Calculated properties

## Sc2GeTe [No. 194]
r2SCAN meta-GGA results
heat of formation: -1.22 eV/atom